Computed values

formula & theory & remark & result \\
\hline
Langmuir–Hinshelwood step cyclo[C(CC)CHCHCCHCH](a) + O(a) → cyclo[C(CC)CCHCCHCH](a) + OH(a) over Ru(10-11) & RPBE//rev-vdW-DF2 & not checked against measurements & reaction energy for separately adsorbed reactants and products 0.76 eV \\
the gas-phase ion-pair formation e⁻ + ZnMe(OH) → ZnMe⁺ + OH⁻ + e⁻ & PBE0-D3(BJ)//ωB97X-D3(BJ) & not checked against measurements & E_th (thermochemical, 0 K) 9.93 eV \\